First-principles data

r2SCAN predicts that La3CF5 (No. 15) has a splitting of the top two valence bands of 0.00 eV.
r²SCAN+rVV10 gives C16H21AlClN (No. 2) a splitting of the top two valence bands of 0.04 eV.
r²SCAN+rVV10 predicts that C22H18N4O4 (No. 2) has a splitting of the top two valence bands of 0.26 eV.
r²SCAN+rVV10 gives NaCsP3 (No. 69) a splitting of the top two valence bands of 0.89 eV.
r2SCAN gives SnK4O3 (No. 61) a splitting of the top two valence bands of 0.00 eV.
r2SCAN gives CsCrO3(OH) (P21/c) a splitting of the top two valence bands of 0.00 eV.
r²SCAN+rVV10 predicts that C3H13Cl2N3OPt (No. 2) has a splitting of the top two valence bands of 0.87 eV.
r²SCAN+rVV10 predicts that TiAgCsCl6 (No. 149) has a splitting of the top two valence bands of 0.00 eV.
r²SCAN+rVV10 predicts that Ba4Sb4Se11 (No. 58) has a splitting of the top two valence bands of 0.00 eV.
r2SCAN gives ZrGeO4 (I41/amd) a splitting of the top two valence bands of 0.08 eV.
r2SCAN predicts that CsOCN (Ima2) has a splitting of the top two valence bands of 0.00 eV.
r2SCAN predicts that distrontium silicate (Sr2SiO4) (No. 11) has a splitting of the top two valence bands of 0.00 eV.
r2SCAN predicts that AgScS2 (P3m1) has a splitting of the top two valence bands of 0.00 eV.
r2SCAN gives NbCuO3 (No. 148) a splitting of the top two valence bands of 0.00 eV.
r2SCAN predicts that Li2SbBS4 (Pmn21) has a splitting of the top two valence bands of 0.00 eV.
r2SCAN predicts that aluminium oxide (Al2O3) (No. 12) has a splitting of the top two valence bands of 0.00 eV.
r2SCAN predicts that LaHPo (No. 187) has a splitting of the top two valence bands of 0.00 eV.
r2SCAN predicts that In5Y3S12 (No. 11) has a splitting of the top two valence bands of 0.02 eV.
r²SCAN+rVV10 predicts that C16H12BrNO3 (No. 2) has a splitting of the top two valence bands of 0.36 eV.
r2SCAN gives KPbIF2 (Cmcm) a splitting of the top two valence bands of 0.00 eV.
r²SCAN+rVV10 predicts that VKRbSeS2 (No. 12) has a splitting of the top two valence bands of 1.08 eV.
r²SCAN+rVV10 gives DyPmK2S4 (No. 10) a splitting of the top two valence bands of 0.00 eV.
r2SCAN gives YSbO4 (No. 15) a splitting of the top two valence bands of 0.09 eV.
r²SCAN+rVV10 gives C13H7F4N (No. 4) a splitting of the top two valence bands of 0.00 eV.